galena (PbS) (space group Fm-3m) by strained cells' levels (r2SCAN, without spin-orbit coupling) => conduction-band deformation potential 0.8 eV
Mg3ZnS4 (space group Pmn21), temperature: 900, bands: hse06, carriers: electrons, doping: 19 by strained cells' levels (r2SCAN, without spin-orbit coupling) => conduction-band deformation potential 3.8 eV
trigonal Mg₂CdO₃ (space group P3̄m1) by strained cells' levels (r2SCAN, without spin-orbit coupling) => conduction-band deformation potential 4.0 eV
triclinic Y₄In₄O₁₁ (space group P1) by strained cells' levels (r2SCAN, without spin-orbit coupling) => conduction-band deformation potential 4.3 eV
orthorhombic HgGa₄As₄Se (space group Imm2), temperature: 600, bands: hse06, carriers: electrons, doping: 19 by strained cells' levels (r2SCAN, without spin-orbit coupling) => conduction-band deformation potential 8.0 eV
rhombohedral In₆WO₁₂ (space group R3̄) by strained cells' levels (r2SCAN, without spin-orbit coupling) => conduction-band deformation potential 6.8 eV
orthorhombic HfSnO₄ (space group Cmmm) by strained cells' levels (r2SCAN, without spin-orbit coupling) => conduction-band deformation potential 6.1 eV
monoclinic BaSnS₂ (space group P2₁/c) by strained cells' levels (r2SCAN, without spin-orbit coupling) => conduction-band deformation potential 3.3 eV
chalcopyrite zinc germanium diarsenide by strained cells' levels (r2SCAN, without spin-orbit coupling) => conduction-band deformation potential 8.0 eV
tetragonal HgBeTe₂ (space group I4̄2d) by strained cells' levels (r2SCAN, without spin-orbit coupling) => conduction-band deformation potential 3.8 eV
trigonal LaRhTeO₆ (space group P3̄1c) by strained cells' levels (r2SCAN, without spin-orbit coupling) => conduction-band deformation potential 4.3 eV
monoclinic Cu₂ZnSiTe₂S₂ (space group C2) by strained cells' levels (r2SCAN, without spin-orbit coupling) => conduction-band deformation potential 5.6 eV
ilmenite-type zinc tin trioxide (space group R3̄) by strained cells' levels (r2SCAN, without spin-orbit coupling) => conduction-band deformation potential 6.5 eV
tetragonal In₃AlP₄ (space group I4̄2m), temperature: 900, bands: hse06, carriers: electrons, doping: 19 by strained cells' levels (r2SCAN, without spin-orbit coupling) => conduction-band deformation potential 6.3 eV
tetragonal Cd₄ZnTe₅ (space group I4̄), temperature: 900, bands: hse06, carriers: electrons, doping: 19 by strained cells' levels (r2SCAN, without spin-orbit coupling) => conduction-band deformation potential 5.6 eV
tetragonal InAlSb₂ (space group I4̄2d) by strained cells' levels (r2SCAN, without spin-orbit coupling) => conduction-band deformation potential 6.1 eV